crystal  space group  functional  result
KTl$_{2}$OsCl$_{8}$ (potassium thallium osmium chloride)  P2/m  r2SCAN+rVV10  absolute local spin moment on Os including SOC 1.26 μ_B
YbCo$_{2}$Ge$_{2}$ (ytterbium cobalt germanide)  I4/mmm  r2SCAN  absolute local spin moment on Co including SOC 0.47 μ_B; total m$_{s}$ (with SOC) 0.10 μB per formula unit
Tl$_{2}$CeU$_{2}$S$_{6}$ (thallium cerium uranium sulfide)  C2/m  r2SCAN+rVV10  absolute local spin moment on Ce including SOC 0.98 μ_B; absolute local spin moment on U including SOC 2.09 μ_B; total m$_{s}$ (with SOC) 5.74 μB per formula unit
TaVRh$_{2}$ intermetallic  P4/mmm  r2SCAN  absolute local spin moment on V including SOC 1.04 μ_B
RbOsOCl$_{4}$  C2/m  r2SCAN+rVV10  absolute local spin moment on Os including SOC 0.85 μ_B
ScNiPtAl intermetallic  F-43m  r2SCAN  absolute local spin moment on Ni including SOC 0.46 μ_B
MgZr$_{2}$Ir$_{9}$ intermetallic  P4/mmm  r2SCAN  absolute local spin moment on Ir including SOC 0.00 μ_B
Sr2InHfO6  P21/c  r2SCAN  absolute local spin moment on O including SOC 0.16 μ_B; total m$_{s}$ (with SOC) 0.99 μB per formula unit